Computed values

crystal	system	theory	remark	mean internuclear distance r of the bonds taking part in the stretch [Å]
OH-terminated α-cristobalite SiO2(101) with 4.9 single Si-OH groups per nm²	band of the antisymmetric C-H stretch of CH3 bonded to Si (2 modes per cell) at the reacting site after the step O-H* + SiMe2(NMe2)2 → O-SiMe(NMe2)2* + CH4, slab model with a cell area of 1.6 nm²	rev-vdW-DF2	the product may have lower forms	1.103